When the recoil ejection of AlCl2 from the surface of surface obtained by adding 6.3 Cl atoms per nm² to bare Al(100) (kick along the outward normal to the group AlCl2 as a whole, which has 2 Al-Cl bonds to the surface and whose Al lies 1.81 Å below the highest atom, 1.27 nm² cell at 0 K) is calculated with DFT-r2SCAN, the mean Al-Cl bond length between it and the substrate before the kick is 2.23 Å, the ⟨d(Al-Cl)⟩ within the group before the kick is 2.09 Å, the sum of Bader charges over the group's atoms prior to recoil is 0.79 e, the pre-kick Bader charge of the kicked Al is 2.37 e and the mean partial charge from Bader analysis on the chlorine attached to it before momentum transfer is -0.86 e.